Computed values

Ru-doped Σ3 (112)[1-10] symmetric tilt grain boundary of fcc Cu (Cu-site substitution, d = 2.5 Å from the GB plane, GB area per solute 0.63 nm²) was studied in DFT-r2SCAN (remark: this method missed its lab check), where its E_seg vs. substitutional solute in bulk Cu (E_seg < 0: segregation favored) equals 0.09 eV.